{"formula": "one additional S atom incorporated in an amorphous WN matrix", "case": "one cell, peak of the easiest percolating path (highest saddle), atoms nearby N 2.17 Å, W 2.25, 2.26, 2.58, 2.64, 2.84 Å, bare DFT energy without ZPE", "xc": "DFT (r2SCAN)", "remark": "not checked against measurements; an unconverged hop may be higher; for H in metallic glasses such barriers are mostly above the measured ones; a learned potential made the glass", "Ea per atom for permeation from triplet S2(g) [eV]": 3.53}
{"formula": "one additional B atom incorporated in an amorphous Ta4N5 matrix", "case": "avg. over cells, w/o ZPE", "xc": "RPBE on rescaled r2SCAN geometries", "remark": "not checked against measurements; the chain of hops may not join up in DFT; for H in metallic glasses such barriers are mostly above the measured ones; a learned potential made the glass", "permeation activation energy per atom, from α-rhombohedral B [eV]": 2.34}
{"formula": "an extra Ar atom in amorphous Ta4N5", "case": "in one cell, at the highest saddle of the easiest endless path, with nearby atoms Ta 2.48, Ta 2.49, N 2.59, Ta 2.62, N 2.65, N 2.71 Å away, without zero-point energy", "xc": "DFT (r2SCAN)", "remark": "not checked against measurements; for H in metallic glasses such barriers are mostly above the measured ones; a learned potential made the glass", "activation energy of permeation per atom, from Ar gas [eV]": 7.41, "activation barrier for diffusion [eV]": 4.04}
{"formula": "an extra B atom in amorphous WSi2", "case": "mean over cells, without zero-point energy", "xc": "RPBE on rescaled r2SCAN geometries", "remark": "not checked against measurements; for H in metallic glasses such barriers are mostly above the measured ones; a learned potential made the glass", "permeation activation energy per atom, from α-rhombohedral B [eV]": 1.70}